We ran PBE+D3(BJ) on β-gallium monosulfide and found that its lowest optical phonon at the zone centre (negative if imaginary) is 22.96 cm⁻¹. We ran GGA-PBEsol on Hg2Zn4Se3Te3 (space group #156) (+6.75% shear deformation between [11-20] and [0001]) and found that its lowest optical phonon at the zone centre (negative if imaginary) is 18.70 cm⁻¹.